Simulation summary

the orthorhombic NdRhO<sub>3</sub>(001)/cubic Ge(110) heterojunction was studied in r2SCAN+rVV10 with HSE06 band edges (remark: 4f levels left out), where its valence offset (film less substrate) equals -1.61 eV and its conduction offset (film less substrate) equals -0.0188 eV. the SiO<sub>2</sub>(001) (I-42d)/tetragonal In<sub>2</sub>S<sub>3</sub>(001) heterojunction was studied in r2SCAN+rVV10 with HSE06 band edges, where its valence offset (film less substrate) equals -2.21 eV and its conduction offset (film less substrate) equals 3.69 eV. Within r2SCAN+rVV10 with HSE06 band edges, the cubic BeS(100)/cubic BaO(100) heterojunction is found to have a valence offset (film less substrate) of -0.954 eV and a conduction offset (film less substrate) of -0.102 eV. the α-SeO<sub>2</sub>(100)/zircon-type ZrSiO<sub>4</sub>(110) heterojunction was studied in r2SCAN+rVV10 with HSE06 band edges, where its valence offset (film less substrate) equals -0.199 eV and its conduction offset (film less substrate) equals -1.67 eV. the monoclinic La<sub>2</sub>SiO<sub>5</sub>(10-1)/cubic CaO(100) heterojunction, lattice match 2 was studied in r2SCAN+rVV10 with HSE06 band edges, where its valence offset (film less substrate) equals -0.881 eV and its conduction offset (film less substrate) equals 0.0485 eV. the orthorhombic Pb<sub>2</sub>OClF(001)/α-Li<sub>2</sub>O(111) heterojunction was studied in r2SCAN+rVV10 with HSE06 band edges, where its valence offset (film less substrate) equals -1.62 eV and its conduction offset (film less substrate) equals -4.95 eV. Within r2SCAN+rVV10 with HSE06 band edges, the trigonal La<sub>2</sub>O<sub>3</sub>(01-11)/monoclinic BiVO<sub>4</sub>(010) heterojunction, lattice match 3 is found to have a valence offset (film less substrate) of 0.153 eV and a conduction offset (film less substrate) of 2.29 eV. Pbcm CaNb2O4(100) on Fm-3m CaS(100) was studied in r2SCAN+rVV10 with HSE06 band edges, where its valence offset (film less substrate) equals 2.78 eV and its conduction offset (film less substrate) equals 1.48 eV.